Computed values

Tl2CrBr4 [I4/mmm, No. 139] by r2SCAN+U+rVV10 -> imaginary dielectric function ε_2 (interband only) at 3 eV 0.58, imaginary dielectric function ε_2 (interband only) at 5 eV 5.7